Simulation summary

GGA-PBEsol predicts that a (100) slab of MgSc2Pt2 (#127) (7.5 Å film) has a work function Φ of 3.48 eV. HSE12 predicts that a (101) slab of La5AgIn4 (#123) (10.9 Å film) has a calculated band gap of 0.00 eV.